| compound | symmetry | system | functional | computed occupied-unoccupied gap [eV] |
|---|---|---|---|---|
| tetragonal Cu2ZnSnS4 | I-4 | S-site Si, substituted fraction x = 1/16 | r2SCAN+rVV10 | 0.000 |
| cubic GdCu4In | F-43m | neutral Cu on the In site, periodic cell with 24 atoms | PBEsol+SOC | 0.000 |